Simulation summary

Mobile holes (h⁺) in alpha-cristobalite germanium dioxide in P4_12_12, no. 92 was studied in r2SCAN with spin–orbit coupling, where its maximum PF/τ at 300 K equals 7.0 ×10¹⁰ W/(m K² s), its maximum PF/τ at 600 K equals 17 ×10¹⁰ W/(m K² s) and its maximum PF/τ at 900 K equals 20 ×10¹⁰ W/(m K² s).
Within r2SCAN+rVV10 and r2SCAN, Ga1 In1 Se1 Te1 in P3m1, no. 156 is found to have a highest longitudinal piezoelectric constant e of 0.35 C m⁻², a maximum longitudinal piezoelectric strain coefficient of 9.4 pC/N, a maximum shear piezoelectric coefficient d of 20.2 pC/N, a hydrostatic charge coefficient dh (absolute value) of 0.5 pC/N, a maximum longitudinal piezoelectric voltage coefficient g33* of 87.8 mV m/N and a highest electromechanical coupling constant K² (thickness mode) of 1.6 %.
B1 Ge1 Li1 O4 in I-4, no. 82 was studied in r2SCAN (remark: signs depend on the cell's orientation), where its piezoelectric matrix element e14 (stress-charge form) equals -0.24 C m⁻², its piezoelectric matrix element e15 (stress-charge form) equals 0.17 C m⁻², its piezoelectric matrix element e31 (stress-charge form) equals 0.18 C m⁻² and its piezoelectric matrix element e36 (stress-charge form) equals -0.61 C m⁻².
Within r2SCAN with spin–orbit coupling, mobile holes (h⁺) in Cd2 Mg1 S3 in Cmc2_1, no. 36 is found to have a Seebeck coefficient (1e+18 cm⁻³ doping, 300 K) of 614 μV/K, a Seebeck coefficient (1e+19 cm⁻³ doping, 300 K) of 418 μV/K, a Seebeck coefficient (1e+20 cm⁻³ doping, 300 K) of 231 μV/K and a Seebeck coefficient (1e+21 cm⁻³ doping, 300 K) of 87 μV/K.
löllingite (iron diarsenide) (at 600 K) was studied in r2SCAN, where its phonon frequency below which 50% of the heat is carried for a grain size of 100 nm equals 151 cm-1 and its phonon frequency below which 90% of the heat is carried for a grain size of 100 nm equals 236 cm-1.
Ba2 Bi1 O4 in I4/mmm, no. 139 was studied in r2SCAN, where its NN Bi–O separation equals 2.18 Å and its NN Ba–O separation equals 2.52 Å.
CsPdAlF6 in Pnma was studied in r2SCAN and HSE06, where its wavenumber of the most intense infrared band equals 584 cm-1, its intensity of the strongest IR band equals 491 km/mol, its total integrated IR intensity equals 2578 km/mol and its wavenumber of the highest-lying longitudinal polar phonon equals 688 cm-1.
Within r2SCAN, Bi3 Sc4 Te1 in Cmmm, no. 65 is found to have a ρa(300 K) of 26 μΩ cm, a b-axis resistivity at 300 K of 24 μΩ cm and a ρc(300 K) of 26 μΩ cm.
Within r2SCAN+U, Ba3 Ca1 Fe2 O9 in P6_3/mmc, no. 194 is found to have an average phonon frequency of the Ba atoms of 95 cm-1, an average phonon frequency of the Ca atoms of 268 cm-1, an average phonon frequency of the Fe atoms of 349 cm-1 and an average phonon frequency of the O atoms of 386 cm-1.
Within HSE06 with spin–orbit coupling, mobile holes (h⁺) in Al1 B2 La1 O6 in R-3, no. 148 is found to have a Seebeck coefficient (1e+18 cm⁻³ doping, 300 K) of 799 μV/K, a Seebeck coefficient (1e+19 cm⁻³ doping, 300 K) of 600 μV/K, a Seebeck coefficient (1e+20 cm⁻³ doping, 300 K) of 403 μV/K and a Seebeck coefficient (1e+21 cm⁻³ doping, 300 K) of 209 μV/K.
Ba3Y2WO9 in Immm was studied in HSE06, where its optical dielectric constant equals 4.08, its refractive index (RI) equals 2.02, its refractive index anisotropy (Δn) equals 0.001, its normal-incidence reflectance below the band gap equals 0.114 and its electronic dipole polarizability equals 28.2 Å³ per formula unit.
Within r2SCAN+rVV10, Cd1 Cs1 Gd1 Te3 in Cmcm, no. 63 is found to have a NN Cd–Te separation of 2.79 Å, a NN Gd–Te separation of 3.14 Å and a NN Cs–Te separation of 3.81 Å.